Simulation summary

Formula, Space group, System, Functional, Remark, Result
gaseous BHI⁻, -, "singlet, anion of: hydridoiodoboron", ωB97X-D3(BJ), -, B-H distance 1.237 Å; B-I distance 2.377 Å; H-B-I angle 94 degrees
Zr-doped SrTiO3 perovskite (1 Zr replacing Ti per 4 f.u.), -, "coherently strained (110) film, biaxial ε∥ = +2%, P1 symmetry, referred to pseudocubic axes with b ≥ a", PBEsol on r²SCAN+rVV10 geometries, not checked against measurements; for one orientation of the dopants, mean Born effective charge of Sr along a 2.50 e; mean Born effective charge of Sr along b 2.52 e; mean Born effective charge of Sr along c 2.59 e; mean Born effective charge of Zr along a 6.53 e; mean Born effective charge of Zr along b 6.45 e; mean Born effective charge of Zr along c 6.43 e
amorphous form of InGaZnO4, -, "O atom (bonded to 4 In at 2.12 to 2.30 Å), defect-free, melt-quenched sample 8", LAK on r²SCAN geometries, such values missed their lab check; a learned potential made the glass, quadrupole coupling C_Q of ¹⁷O -1.16 MHz
amorphous In-Ga-Zn oxide (In:Ga:Zn = 3:1:1), -, "O atom (bonded to 2 In and 1 Ga; 2.47 Å from the defect) at interstitial H (charge +1; as a hydroxyl; nearest metals Ga at 2.6 Å, In at 2.6 Å, In at 2.6 Å, In at 3.0 Å and Zn at 3.2 Å)", HSE06 on r²SCAN geometries, such values missed their lab check; a learned potential made the glass, quadrupole coupling C_Q of ¹⁷O 4.61 MHz
orthorhombic Si2N2O, Cmc21, "(P_Si + F_O) complex, charge 0, atom: P with 3 N at 1.73 to 1.76 Å, part of the defect", HSE06 ΔSCF on r²SCAN geometries, "such values missed their lab check, which had only other elements", core-level P 2p binding-energy shift (relative to P on Si's site at charge +1) -3.60 eV
zinc-blende InAs, F-43m, "Se on As's site, charge +1, no free-carrier scattering", PBEsol (partly with r²SCAN force constants) + T-matrix and Boltzmann transport, the same calculation in r2SCAN missed its lab check on dopants that give free carriers; the defect's scattering is probably a little low; the host's gap nearly or wholly closes in this functional, lattice thermal conductivity at 300 K (1e17 defects/cm³) 20.8 W/(m K); lattice thermal conductivity at 300 K (1e18 defects/cm³) 20.8 W/(m K); lattice thermal conductivity at 300 K (1e19 defects/cm³) 20.4 W/(m K); lattice thermal conductivity at 300 K (1e20 defects/cm³) 18.1 W/(m K); lattice thermal conductivity at 300 K (1e21 defects/cm³) 11.6 W/(m K)
"In-Zn-O in the amorphous phase, cation composition In:Zn = 1:5", -, -, G0W0 from r²SCAN, a learned potential made the glass; larger cells give narrower gaps; not converged in some cells, calculated gap with tail states 2.37 eV
reaction Al(N(CH3)2)(Me-amd)* → Al(N(CH3)2)* + Me-amd* on Al-terminated RuAl(100), -, "Me-amd: N,N'-dimethylacetamidinate", harmonic transition-state theory on rev-vdW-DF2, this method missed its lab check on barriers, "log10 of the forward rate constant in s⁻¹ (200 °C) 9.4; log10 of the forward rate constant in s⁻¹ (300 °C) 10.2; log10 of the forward rate constant in s⁻¹ (400 °C) 10.7; log10 of the backward rate constant in s⁻¹ (300 °C, per site at unit coverages) 7.2"
a-Al2O3 (7.2 OH/nm²), -, "reaction MoOF4 → MoOF3* + F* at a full inhibitor layer of (dimethylamino)trimethylsilane (bound by SiMe3(NMe2) + H* → SiC3H9* + C2H7N; 2.7 per nm²), 1.11 nm² surface unit cell", HSE06-D3(BJ)//r²SCAN+rVV10, "not checked against measurements; from a constrained structure, not a true saddle; one patch of a glass that a learned potential made; the slab has a lower form", "transition-state energy (relative to the separated reactants) 0.35 eV; activation barrier (from the adsorbed state) 1.06 eV; shift of the transition-state energy by the inhibitor (inhibited less uninhibited surface, each at its best site) 0.96 eV"
"Ar–Pd pair (neutral atoms, isolated)", -, "ΔE = E_pair − ΣE_atom, lowest electronic state identified", scalar-relativistic Hartree-Fock, not checked against measurements, interaction energy (0.6 Å apart) 866.5 eV; interaction energy (0.7 Å apart) 522.5 eV; interaction energy (0.8 Å apart) 309.0 eV; interaction energy (0.9 Å apart) 186.8 eV; interaction energy (1 Å apart) 117.1 eV; interaction energy (1.1 Å apart) 76.00 eV
reaction H2O* + O* → 2 OH* on Si-terminated tetragonal MoSi2(112), -, -, optB88-vdW//rev-vdW-DF2, the same calculation in rev-vdW-DF2 missed its lab check; a lower minimum lies just before the saddle; the top lies below the separated reactants or products, activation barrier from the separately adsorbed reactants -0.25 eV
monoclinic CoGe, -, r2SCAN-optimized geometry with lattice parameters b < c < a, r²SCAN+SOC, -, "product ρλ of resistivity and mean free path (constant mean free path, from the conductivity's mean over directions) 12.1 ×10⁻¹⁶ Ω m²"
amorphous hydrogenated silicon carbide (a-SiC:H) containing 42 at.% hydrogen (Si40C44H60 model), -, "reaction Si-Si + HF → Si-F + H-Si of one molecule with one Si-Si bond, single representative site, bond length 2.21 Å, nearest neighbors 1 H, 2 C and 1 Si for the attacked Si and 3 C and 1 Si for the leaving Si, whose other bonds lie at 88°, 100° and 115° to the breaking bond", PBE0-D3(BJ) on r²SCAN+rVV10 geometries, the same calculation in r2SCAN+rVV10 missed its lab check on reaction energies; the glass is a bond-switching model; other bonds change too; the attacked bond doesn't fully break, "reaction energy (from the free gas and the empty glass, negative if favourable) -0.04 eV"
"Ga–Cd pair (neutral atoms, isolated)", -, "lowest-energy electronic solution found, head-on encounter, energy as ECM", scalar-relativistic MP2, not checked against measurements, distance of closest approach (at 1 eV) 2.123 Å; distance of closest approach (at 3 eV) 1.912 Å; distance of closest approach (at 10 eV) 1.641 Å; distance of closest approach (at 30 eV) 1.383 Å; distance of closest approach (at 100 eV) 1.114 Å; distance of closest approach (at 300 eV) 0.878 Å
reaction C6H6* → cyclo[CCHCHCHCHCH]* + H* on Ru/Si-terminated CsCl-type RuSi(110), -, -, RPBE//rev-vdW-DF2, not checked against measurements, reaction energy (each species adsorbed separately) 0.38 eV
"Mo(110), with half a layer of O in threefold hollows (2×1)", -, "O atom (bonded to C, and to Mo of the surface) of intact adsorbed CO2, coverage 0.89 per nm²", r²SCAN ΔSCF on r²SCAN+rVV10 geometries, not checked against measurements, "core-level O 1s binding-energy shift (relative to O bonded to C in gaseous CO2, after adding the adsorbate-free surface's work function) -5.84 eV; initial-state part of the O 1s shift (relative to O bonded to C in gaseous CO2, after adding the adsorbate-free surface's work function) -1.15 eV; final-state (screening) part of the O 1s shift (relative to O bonded to C in gaseous CO2, after adding the adsorbate-free surface's work function) -4.69 eV"
cubic BN, F-43m, "slip by 1/2[1-10] on the (111) plane, shuffle set, εxx = εyy = −2% with x and y in the slip plane", LDA on r²SCAN geometries, not checked against measurements, unstable stacking fault energy (also relaxed sideways) 6838 mJ/m²
BH2OC(CH3)(CHC(CH3)(O))* → BHOC(CH3)(CHC(CH3)(O))* + H* on Ru(0001), -, -, rev-vdW-DF2, this method missed its lab check, activation barrier from the adsorbed reactant 0.04 eV; energy of the transition state relative to the gas-phase reactant -2.68 eV
gas-phase reaction AsMe2(SMe) → AsMe2 + SMe, -, -, ωB97M(2)//PBE0-D3(BJ), not checked against measurements, bond dissociation enthalpy at 298 K 258.9 kJ/mol
an extra Ru atom in amorphous Zr41Si11N48, -, "relaxed from the largest voids, mean over sites", RPBE on r²SCAN geometries, the same calculation in r2SCAN missed its lab check; a learned potential made the glass; single hops understate the barrier to diffusion, barrier of the easiest single hop 1.10 eV; solution energy at the easiest hop's saddle (against bulk Ru) 1.69 eV
gas-phase dissociative electron attachment e⁻ + ZnMe(NSi2H6) → ZnMe + NSi2H6⁻, -, -, B2GP-PLYP-D3(BJ)//ωB97X-D3(BJ), not checked against measurements, thermochemical threshold energy at 0 K 1.22 eV
"SiMe3(NHSiMe3) adsorbed on bare Si0.5Ge0.5(100), with buckled dimers (p(2×2))", -, "molecular adsorption, coverage 0.82 nm⁻²", r²SCAN+rVV10, one random arrangement of the alloy, deformation energy of the surface 0.56 eV; deformation energy of the adsorbate 0.83 eV; interaction energy of the deformed adsorbate and surface -2.42 eV; nonlocal dispersion term of the adsorption energy -0.62 eV
"Ca–Ta pair (neutral atoms, isolated)", -, putative electronic ground state, scalar-relativistic r²SCAN, -, highest occupied orbital energy (0.7 Å apart) -5.36 eV; highest occupied orbital energy (0.8 Å apart) -4.73 eV; highest occupied orbital energy (0.9 Å apart) -5.18 eV; highest occupied orbital energy (1 Å apart) -4.37 eV; highest occupied orbital energy (1.1 Å apart) -4.49 eV; highest occupied orbital energy (1.2 Å apart) -3.53 eV
removal of OH from gaseous Ba(OH)2 to leave Ba(OH), -, -, CCSD(T)//ωB97X-D3(BJ), not checked against measurements, bond dissociation energy at 0 K 4.51 eV